α-cristobalite SiO2(101) with 4.9 single silanols per nm², reaction O-Sn(iPr)(NMe2)2* + NH3 → O-Sn(iPr)(NH2)(NMe2)* + HNMe2 (co-reactant's ligand exchange; following O-H* + Sn(iPr)(NMe2)3 → O-Sn(iPr)(NMe2)2* + HNMe2; the grafted Sn is bonded to one O of the surface), 1.63 nm² cell by r2SCAN+rVV10 (remark: not checked against measurements) → E_ads before reaction (negative = bound) -0.67 eV, energy of the separated products relative to the separated reactants 0.21 eV, net energy change from isolated reactants to isolated products at the most favorable site examined -0.08 eV, pre-desorption reaction energy E_rxn (vs. separated reactants) -0.31 eV, ΔE for desorption of the volatile product 0.52 eV
otherwise H-terminated Ge(110), reaction BCl3(g) → BCl2* + Cl* (dissociative adsorption) at two bonded surface atoms (bare Ge and bare Ge), surface supercell of 1.36 nm² by HSE06-D3(BJ)//r2SCAN+rVV10 with a ωB97M-V cluster correction (remark: not checked against measurements) → reactant adsorption energy (negative if bound) -0.46 eV, reaction energy relative to the separated reactants -1.62 eV
clean GaAs(001)-β2(2×4), reaction Zn(C2H5)2(g) → ZnC2H5* + C2H5* (dissociative adsorption) at the two atoms of one dimer (bare As and bare As), the dimer is a top one, 2.55 nm² cell by r2SCAN+rVV10 (remark: not checked against measurements) → reactant adsorption energy (negative if bound) -0.72 eV, reaction energy relative to the separated reactants -1.38 eV
2×1-reconstructed Si(100) surface with each dimer atom capped by a single hydrogen atom, reaction Si-H* + WCl5 → Si-WCl4* + HCl (ligand exchange on a hydrogen-ended surface), simulation cell of area 1.18 nm² by r2SCAN+rVV10 (remark: not checked against measurements) → E_ads before reaction (negative = bound) -0.79 eV, energy of the separated products relative to the separated reactants -0.11 eV, pre-desorption reaction energy E_rxn (vs. separated reactants) -0.07 eV, ΔE for desorption of the volatile product -0.03 eV